Simulation summary

V2CuAl (P4/mmm), silver substitutional on copper, 1 in 8 by r²SCAN → substitution energy 0.91 eV